formula; space group; theory; bulk modulus [GPa]
Zr3Be5Zn; R32; DFT-r2SCAN; 122
CaAuBi; P63mc; r²SCAN+rVV10; 60